Computed values

Task: estimate the DFT (LDA) result for the (110) face of cubic RuTiV2 [F-43m, cubic] (t_film = 8.5 Å).
Answer: E_vac − E_F 4.27 eV